First-principles data

When TiAgIn2 in P3m1 is calculated with r²SCAN, the formation energy is 0.1 eV per atom.